DFT results

At the r2SCAN+rVV10 level, a ferroelectric Pca2_1 Hf0.5Zr0.5O2(001) film sandwiched between Mo(110) electrodes under short-circuit conditions (8 cation planes thick, ordered alloy, bcc Mo strained to fit the film, abrupt single-domain model, polarization counted from cubic fluorite, with 1/2 O removed and 1/2 N added for each outermost cation at its top interface, polarized toward the top interface, planes counted from the interface that the polarization points away from) (remark: not checked against measurements) shows a density of states at the Fermi level in cation plane 1 of 0.10 per eV per cation, a density of states at the Fermi level in cation plane 2 of 0.0063 per eV per cation, a density of states at the Fermi level in cation plane 3 of 0.00034 per eV per cation, a density of states at the Fermi level in cation plane 4 of 3.1e-05 per eV per cation, a density of states at the Fermi level in cation plane 5 of 5.8e-05 per eV per cation and a density of states at the Fermi level in cation plane 6 of 0.00083 per eV per cation.